With PET-OMat-S (machine-learned potential), we obtain for Al2SSe2 (I4_1md, no. 109) a volume of 28.1 Å³/atom.